Computed values

Q: What does r2SCAN give for MgAl2O4 spinel (space group Fd-3m)?
A: The magnetization M is 0.00 Bohr magnetons per atom.

Task: estimate the r2SCAN result for Ho2Th (space group Immm, orthorhombic) (remark: 4f moments left out).
Answer: magnetization M 0.00 Bohr magnetons per atom

Task: estimate the r2SCAN+rVV10 result for LaBi (space group Fm-3m).
Answer: magnetization M 0.00 Bohr magnetons per atom

Q: What does r2SCAN+rVV10 give for Ag2HgSnTe3S (space group Cm, monoclinic)?
A: The magnetization M is 0.00 Bohr magnetons per atom.